Simulation summary

DD-PBE0 on r2SCAN geometries run on interstitial metal atom, Cs, in a-SiN:H with hydrogen concentration of 20 at.%, q = +1 e, Fermi level in mid-gap, arithmetic mean over the global-minimum sites of the cells (remark: not checked against measurements; the glass is a bond-switching model; the glass settled further in some cells; the guest binds to a flaw of the glass in some cells) finished: solution energy relative to a free Cs atom = -1.41 eV
r²SCAN run on tungsten disilicide (WSi₂) in I4/mmm, W-site Cu, Δμ_i ≤ 0 and vacancy E_f ≥ 0 as the only bounds on the rich limits, no limits from other compounds (remark: not checked against measurements; may not be converged with the cell's size) finished: dissolution energy of Cu from bulk Cu (W-rich) = 3.11 eV, dissolution energy of Cu from bulk Cu (Si-rich) = 2.17 eV
HSE06 on r2SCAN geometries run on interstitial Mo in amorphous SiBCN containing 8% H, q = +1 e, Fermi level in mid-gap, arithmetic mean over the global-minimum sites of the cells (remark: not checked against measurements; the glass is a bond-switching model; the guest binds to a flaw of the glass in some cells; the glass settled further in some cells) finished: solution energy relative to a free Mo atom = -4.32 eV
optB86b-vdW on r2SCAN geometries run on Ta₄N₃ in I4/mmm, interstitial Mo atom, ordered phase of the alloy (remark: not checked against measurements) finished: solution energy of Mo relative to bulk Mo = 8.00 eV
PBE0-D3(BJ) on r2SCAN+rVV10 geometries run on amorphous hydrogenated silicon carbonitride (a-SiCN:H) containing 39 at.% hydrogen (Si₃₆N₂₂C₂₈H₅₄ model), one HF molecule, min.-energy site, 1 cell, d(center–nearest atom) = 2.23 Å in pristine glass, min. contact d(H···N) = 1.54 Å (remark: not checked against measurements; the glass is a bond-switching model; for the intact gas, which may also react with the glass) finished: gas insertion energy E_ins (w.r.t. the free gas, negative for binding) = -0.78 eV
RPBE on r2SCAN geometries run on tantalum nitride (TaN) in P6̄m2, Ta-site Co, Δμ_i ≤ 0 and vacancy E_f ≥ 0 as the only bounds on the rich limits, no limits from other compounds (remark: not checked against measurements) finished: dissolution energy of Co from bulk Co (Ta-rich) = 3.16 eV, dissolution energy of Co from bulk Co (N-rich) = 1.27 eV
r2SCAN+rVV10 on r2SCAN geometries run on Ru_i in amorphous LaAlO₃, q = -1 e, Fermi level in mid-gap, arithmetic mean over the global-minimum sites of the cells (remark: not checked against measurements; a learned potential made the glass) finished: solution energy relative to bulk Ru = 4.56 eV, solution energy relative to a free Ru atom = -2.11 eV
PBEsol on r2SCAN geometries run on Ge_i in amorphous Ti₄₂C₁₇N₄₁, seeded in the largest open-volume sites and relaxed, site-averaged (remark: not checked against measurements; a learned potential made the glass) finished: solution energy relative to bulk Ge = 0.86 eV
RPBE on r2SCAN geometries run on hafnium carbide (HfC) in Fm3̄m, C-site Cu (remark: not checked against measurements) finished: heat of solution of copper (references: bulk Cu, diamond-phase carbon) = 3.31 eV
DD-PBE0 on r2SCAN geometries run on Cu_i in amorphous Si₃N₄, q = +2 e, Fermi level in mid-gap, arithmetic mean over the global-minimum sites of the cells (remark: not checked against measurements; a learned potential made the glass; an electronic state is unsure; the guest binds to a flaw of the glass in some cells) finished: solution energy relative to a free Cu atom = -0.47 eV
r2SCAN+rVV10 run on a-SiOCN containing 11 at.% H (Si₄₀O₄₀N₁₈C₁₀H₁₄ cell), one Cl2 molecule, min.-energy site, 1 cell, d(center–nearest atom) = 2.9 Å in pristine glass, min. contact d(Cl···N) = 2.62 Å (remark: not checked against measurements; the glass is a bond-switching model; for the intact gas, which may also react with the glass) finished: gas insertion energy E_ins (w.r.t. the free gas, negative for binding) = -0.80 eV, ΔZPE of dissolution = 0.02 eV
PBE0-D3(BJ) on r2SCAN+rVV10 geometries run on a-SiOₓ (x = 1.75, Si₄₀O₇₀ model), one H2 molecule, min.-energy site, 1 cell, d(center–nearest atom) = 3.08 Å in pristine glass, min. contact d(H···O) = 2.72 Å (remark: not checked against measurements; the glass is a bond-switching model) finished: gas insertion energy E_ins (w.r.t. the free gas, negative for binding) = -0.16 eV